Computed values

Calculations on OH on TiN(111) with θ(O) = 1 ML in the next N lattice positions and θ(H) = 1/3 ML on top of the O (molecular adsorption, coverage 1.08 nm⁻²) with vdW-DF2 (remark: an idealized termination; at best metastable, as a reacted form is lower in r2SCAN+rVV10; a bond of the surface opens) yield a shortest O_ads–Ti_surf bond distance of 1.85 Å.